PBE+D3 run on orthorhombic Ga2Al3AsSb4 in Imm2 finished: computed electronic band gap = 0.47 eV